crystal, case, functional, remark, shortest adsorbate–surface O–Hf distance [Å], largest change in O–O bond distance upon adsorption [Å]
"O2 adsorbed on aminated monoclinic HfO2(001), with 3.8 bridging NH2 and 3.8 bridging OH per nm²", "coverage 0.95 per nm², intact", r2SCAN+rVV10, "the surface is metastable, as it has a lower form", 2.99, 0.000